r2SCAN+rVV10 predicts that the (0001) BaScPt3 surface in P-3m1 has a work function of 2.35 eV.
r2SCAN+rVV10 predicts that the (0001) CsNb3Sn5 surface in P6/mmm has a work function of 3.16 eV.
DFT (r2SCAN) predicts that the (107) Ni3Ga2Al2 surface in I4/mmm (spin polarisation off) has a work function of 4.63 eV.
DFT (r2SCAN) predicts that the (210) surface of Y3AlN in Pm-3m has a work function of 3.17 eV.